DFT results

CsB3H8 (space group Cmcm, no. 63), Si at the B position (5-fold site), 1 out of 18 by HSE06 => computed widest DOS gap near the Fermi level E_F 3.138 eV, computed occupied-unoccupied gap 1.813 eV, net spin magnetization integrated over the cell 1 Bohr magnetons, largest atomic spin magnetic moment 0.062 Bohr magnetons
Ag5SnSe6 (silver tin selenide) (space group C2/m, no. 12) by PET-OMat-S (machine-learned potential) => lowest ω_opt(Γ) (< 0 if imaginary) 47.43 cm^-1
Nb2AlC MAX phase, Lu at the Nb position, 1 out of 16 by mBEEF => D(E) averaged from about 0.4 eV below to about 0.4 eV above E_F 0.349 states/eV per atom
intermetallic Pt2Al3 (space group P-3m1, no. 164), Ta at the Pt position, 1 out of 18 by HSE06 => D(E) averaged from about 0.4 eV below to about 0.4 eV above E_F 0.214 states/eV per atom
intermetallic Au9Cu (space group P2/m, no. 10) by MS-B86bl (remark: doubtful: it includes the strain energy of another functional's geometry) => formation energy from the elements 0.00 eV atom⁻¹
Ta2O5 (tantalum oxide) (space group Cmmm, no. 65), Sn at the Ta position, 25% Sn substitution by LAK => net spin magnetization integrated over the cell 1 Bohr magnetons, largest atomic spin magnetic moment 0.149 Bohr magnetons
intermetallic MnRuCoSn (space group F-43m, no. 216) by N12 => net magnetization 1.02 μ_B/atom
Mg2TaN3 (magnesium tantalum nitride) (space group C2/c, no. 15) by HSE06 => computed minimum vertical band gap 3.475 eV, harmonic mean of the directional hole effective masses 0.589 m₀
intermetallic FeCoNiGa (space group I-4m2, no. 119), neutral Ni antisite on the Ga site, 32-site supercell, all Δμ = 0 relative to the elemental phases by PET-OMat-S (machine-learned potential) => formation energy E_f 0.72 eV
Rh5Ge2Si (space group Pbam, no. 55), Zn at the Si position, 1 out of 4 by r²SCAN => a-axis length 5.378 angstrom, cell length b 10.23 angstrom, lattice constant c 3.996 angstrom, average of the 8 shortest interatomic distances from the doping site 2.545 angstrom, change in average atomic volume -0.431 %
CuAsSe2 (space group Pna2_1, no. 33), (100) surface, 7.6-Å-thick slab by r²SCAN => computed minimum vertical band gap 0.569 eV
TiTaO4 (titanium tantalum oxide) (space group P2_1/c, no. 14), neutral vacancy on the Ti sublattice, 36-site supercell, all Δμ = 0 relative to the elemental phases by HSE06 (remark: doubtful: it includes the strain energy of another functional's geometry) => formation energy E_f 5.18 eV